| formula | system | method | remark | dispersion (1 s.d.) of gallium 2p core-level shifts among the 11 such sites occupied by gallium [eV] |
|---|---|---|---|---|
| amorphous oxide of Ga and Zn in the atomic ratio 1:1 | nearest metal to an H on metal at an O vacancy holding one H (charge -1; with two electrons trapped on metals) | r²SCAN ΔSCF | not checked against measurements; a learned potential made the glass; some sites may ionize in a larger cell; some sites include a lasting rearrangement of the glass | 0.31 |